crystal, symmetry, theory, 3p-projected electron count per Cl site in the occupied bands, "chlorine 3p band centre (filled states only, valence band top at zero) [eV]"
KIn2AlCl6, "P-3m1, #164", r2SCAN+rVV10, 5.5, -2.54